Calculated properties

transition-state theory on r2SCAN+rVV10 run on amorphous HfO2 with 6.7 OH per nm², GaCl3 adsorbed, 1.19 nm² cell (remark: not checked against measurements; includes a surface proton's move; one patch of a glass that a learned potential made) finished: Arrhenius activation energy of molecular desorption (250 °C) = 2.30 eV, log10 of the prefactor of molecular desorption in s⁻¹ (250 °C) = 17.3, log10 of the rate constant of molecular desorption in s⁻¹ (150 °C) = -10.1, log10 of the rate constant of molecular desorption in s⁻¹ (250 °C) = -4.8, log10 of the rate constant of molecular desorption in s⁻¹ (350 °C) = -1.3, log10 of the rate constant of molecular desorption in s⁻¹ (450 °C) = 1.3
transition-state theory on r2SCAN+rVV10 run on methylated amorphous SiO2 with 2.8 Si-CH3/nm² and 1.4 OH/nm² (model of SiOCH), dicobalt hexacarbonyl tert-butylacetylene adsorbed, surface cell area 1.45 nm² (remark: not checked against measurements; one patch of a glass that a learned potential made; the slab may have a lower form) finished: Arrhenius activation energy of molecular desorption (250 °C) = 0.64 eV, log10 of the prefactor of molecular desorption in s⁻¹ (250 °C) = 18.5, log10 of the rate constant of molecular desorption in s⁻¹ (150 °C) = 10.8, log10 of the rate constant of molecular desorption in s⁻¹ (250 °C) = 12.3